When Li substituting for Ga (Li_{Ga}) in gallium nitride GaN (charge -2, C3v symmetry, local vibrational mode: the 7th highest of 7, in a phonon gap) is calculated with DFT (r2SCAN) (remark: its lab check passed, but had no case like this), the harm. freq. is 418 cm^-1, the harmonic frequency with ⁶Li replacing ⁷Li at the defect's Li site is 428 cm^-1 and the harmonic LVM frequency for ¹⁵N instead of ¹⁴N at one nitrogen located 2.03 Å from the defect lithium is 415 cm^-1. When diffusion of the pair of substitutional Al and a vacancy on Ni sites along the (011) twin boundary in MnP-type NiSi is calculated with DFT (PBEsol) (remark: not checked against measurements), the segregation energy relative to the same defect in bulk NiSi (negative = favourable) is -0.74 eV. We ran r2SCAN+rVV10 on a 5-layer stack of H-MoTe2 in AbA BcB AbA CaC AbA stacking (sites labeled bottom to top, uppercase for anions and lowercase for cations) (remark: not checked against measurements) and found that its computed E_gap is 1.0 eV. We ran DFT (r2SCAN) on a Ga atom (bonded to 5 O; 3.13 Å from the defect) at interstitial H (charge -1; as a hydroxyl; nearest metals Ga at 2.4 Å, In at 2.5 Å, In at 2.7 Å, In at 2.7 Å and In at 2.8 Å) in amorphous In-Ga oxide (In:Ga = 2:1) (remark: such values missed their lab check; a learned potential made the glass; metals trap two of the electrons, and in HSE06 such forms are almost never as stable as charge +1) and found that its ⁷¹Ga quadrupole coupling C_Q (eQV_zz/h) is -15.0 MHz and its asymmetry parameter of the nuclear quadrupole interaction is 0.71. We ran B3LYP-D4/C-PCM on first TS, Si-Si cleavage of Si(OH)₃-SiH₂SiH₃ (Si cluster) by F⁻, aq. (3 further explicit waters, etchant at 1 mol/L, associative path; at this point: Si-F forms) and found that its internuclear distance of the scissile Si–Si bond to the leaving group is 2.336 Å, its imaginary frequency magnitude is 132 cm^-1, its silicon–fluorine separation along the forming bond is 2.204 Å and its forming bond–leaving group bond angle is 76 deg. When the recoil ejection of SiF from the surface of initially clean asymmetric-dimer Si(100)-p(2×2) with HF added to a coverage of 1.7 × 10¹⁴ cm⁻² (entire SiF fragment knocked perpendicularly away from the surface, initially held by 3 Si–Si bonds with its Si atom 1.50 Å lower than the highest atom, lateral cell area 1.18 nm², 0 K) is calculated with HSE06 on r2SCAN geometries (remark: the same calculation in r2SCAN missed its lab check on differences between elements' cohesive energies), the ΔE for removal of neutral SiF to infinity (all atoms frozen) is 6.35 eV. When an O atom (bonded to 1 In and 2 Ga; 3.91 Å from the defect) at interstitial H (charge +1; as a hydroxyl; nearest metals Ga at 2.4 Å, Zn at 2.4 Å, Zn at 2.6 Å, In at 2.6 Å and In at 2.7 Å) in amorphous In-Ga-Zn oxide (In:Ga:Zn = 3:2:1) is calculated with HSE06 on r2SCAN geometries (remark: such values missed their lab check; a learned potential made the glass), the C_Q (e²qQ/h) of ¹⁷O is 4.74 MHz. We ran DFT (r2SCAN) on a Ga atom (bonded to 4 O; 2.31 Å from the defect) at an O vacancy (charge +2; the missing O was bonded to 3 Ga; nearest metals Ga at 1.9 Å, Ga at 2.2 Å, Ga at 2.3 Å, Ga at 3.0 Å and Ga at 3.5 Å) in amorphous Ga-Zn mixed oxide with a molar Ga-to-Zn ratio of 5:1 (remark: such values missed their lab check; a learned potential made the glass) and found that its ⁷¹Ga quadrupole coupling C_Q (eQV_zz/h) is 10.3 MHz and its asymmetry parameter of the nuclear quadrupole interaction is 0.72. We ran PBE0-D3(BJ)/SMD//B3LYP-D4 on the aqueous-phase oxidation of SiH₂(SiH₃)-SiH₃ (a model cluster for silicon) by HO₂⁻ at the Si-Si bond (cluster-continuum, 1 added explicit waters, etchant at 1 M, stepwise oxidative path) (remark: this method missed its lab check; the change with temperature is unreliable; with so few waters the barrier may be far off) and found that its per-bond log10 TST rate (rate in s⁻¹) for 1 M etchant at T = 80 °C is 7.0. We ran DFT (r2SCAN) on the titanium aluminum nitride Ti₂AlN (P6₃/mmc, No. 194) (MAX phase, uniaxial tension along [101̄0], all other stress components relaxed) and found that its relative change in volume ΔV/V0 under 15% tensile strain is 8.9 %, its relative change in volume ΔV/V0 under 17.5% tensile strain is 10.3 %, its relative change in volume ΔV/V0 under 20% tensile strain is 11.7 %, its relative change in volume ΔV/V0 under 22.5% tensile strain is 13.1 %, its relative change in volume ΔV/V0 under 25% tensile strain is 14.6 % and its relative change in volume ΔV/V0 under 27.5% tensile strain is 15.9 %. We ran a mean-field microkinetic model on rev-vdW-DF2 (worse than guessing on published processes) on thermal ALD of Pt on Pt(111) from Pt(CH3)3Cp, then N2H4 (doses: 10 Pa for 2 s then 100 Pa for 10 s, with 5 s purges) (remark: this model missed its lab check; the precursor already loosens a ligand as it lands; the model has no sink for the precursor's carbon, so any that stays limits growth; rests on which adsorbates are assumed to crowd each other; the precursor may go on decomposing, so the real window may end far lower; the film may be impure) and found that its onset temperature of the ALD window in a scan from 50 to 400 °C is 400 °C. When polar o-Hf₀.₅Zr₀.₅O₂ with 12.5% of the cations replaced by Eu and 3.12% of the O sites left vacant as compensation (fully relaxed, one Hf₁₄Zr₁₄Eu₄O₆₂ SQS, uniform shift-across (SA) switching path through Pbcm, O passing through the cation planes) is calculated with DFT (PBEsol) (remark: the same calculation in r2SCAN+rVV10 missed its lab check; real films switch at far lower fields), the theoretical intrinsic coercivity from the steepest slope of the polarization-reversal path, forward is 21.1 MV/cm and the Ec,int from the path's maximum slope, backward direction is 28.0 MV/cm.